DFT results

[DFT (LDA)] BiSc4AsSe2 [P2/m], neutral Se vacancy (site 2 of 2), 32-atom cell, from the pure elements (remark: doubtful: it includes the strain energy of another functional's geometry): formation energy E_f = 4.5 eV
[DFT-r2SCAN] Ru-Co compound Ru2Co [P-3m1], (0001) surface plane, 6.3 Å film: average DOS within approximately ±0.2 eV of the Fermi level = 1.274 states/eV per atom, spin polarisation near the Fermi level = 5.19 %, largest local magnetic moment (spin contribution) = 1.885 Bohr magnetons